Calculations on ordered Ge₀.₅Si₀.₅O₂ in No. 14 (+2% [001] uniaxial strain) with GLLB-SC yield an electron effective mass of 0.38 m_0.

Calculations on MgTiO3 in P4mm with r²SCAN (remark: doubtful) yield an electron effective mass of 1.05 m_0.

With GGA-PBEsol, we obtain for cubic perovskite PbHfO₃ an electron effective mass of 0.26 m_0.

With vdW-DF, we obtain for CsLuS2 in R-3m an electron effective mass of 0.48 m_0.

With GGA-PBEsol, we obtain for Li₂SbNbO₆ in No. 148 an electron effective mass of 0.72 m_0.

With r²SCAN, we obtain for clinopyroxene MgGeO3 in C2/c (+1.2% uniaxial strain along [001]) an electron effective mass of 0.37 m_0.

With GGA-PBEsol, we obtain for InScZnO₄ in No. 160 an electron effective mass of 0.26 m_0.

Calculations on LaTaO₄ in No. 115 (same cell size and shape as YTaO₄) with GGA-PBEsol yield an electron effective mass of 0.73 m_0.

Calculations on HfWO5 in Pmn21 with GGA-PBEsol yield an electron effective mass of 0.74 m_0.

With GGA-PBEsol, we obtain for GeSi2O6 in C2 (on the lattice of ZrSi2O6) an electron effective mass of 0.52 m_0.

As measured, SiO2 (amorphous) has an electron mass of 0.5 m_e (film, tunnelling effective mass, thermally grown thin oxide, Fowler-Nordheim tunnelling). With PBE+D3(BJ), we obtain for SiO2 in Cc (at 4 GPa) an electron effective mass of 0.52 m_0.

Calculations on SrCaTi₂O₆ in No. 121 (-4.5% biaxial strain parallel to (001)) with optB88-vdW (remark: doubtful) yield an electron effective mass of 1.05 m_0.

With r²SCAN, we obtain for Mg₅ZnO₆ in No. 65 an electron effective mass of 0.35 m_0.

With GGA-PBEsol, we obtain for Li₂TaNbO₆ in No. 148 (pressurized to 12 GPa) an electron effective mass of 0.63 m_0.

With GGA-PBEsol, we obtain for Mg4TeSe3 in P-43m an electron effective mass of 0.21 m_0.

With mBJ, we obtain for Sc3InN4 in Pm-3m (-0.8% biaxial strain in the (001) plane) (remark: doubtful: the result may have an error that comes from the set-up or the analysis) an electron effective mass of 0.46 m_0.

With GGA-PBEsol, we obtain for MgCdSnGeO₆ in No. 146 an electron effective mass of 0.24 m_0.

With rev-vdW-DF2, we obtain for SnZrSe₄ in No. 164 (remark: doubtful: the gap is so narrow that the bands may be inverted) an electron effective mass of 0.41 m_0.

Calculations on ordered In₀.₈Al₀.₂P in No. 44 (pressurized to 4 GPa) with GGA-PBEsol yield an electron effective mass of 0.10 m_0.

Calculations on Rb₂AgSb in No. 63 (-0.8% biaxial strain parallel to (100)) with GGA-PBEsol yield an electron effective mass of 0.42 m_0.

Calculations on a two-dimensional structure of GaSe with revTPSS yield an electron effective mass of 0.16 m_0.

With GFN1-xTB (tight binding), we obtain for a two-dimensional structure of W₃S₄Se₂ (biaxial strain ε_∥ = +2.4%) an electron effective mass of 0.38 m_0.

Calculations on MgZn3S2Se2 in P3m1 (at 4 GPa) with GLLB-SC yield an electron effective mass of 0.20 m_0.

Calculations on VNbO5 in Pm (+1.6% biaxial strain in the (001) plane) with GGA-PBEsol (remark: doubtful) yield an electron effective mass of 1.02 m_0.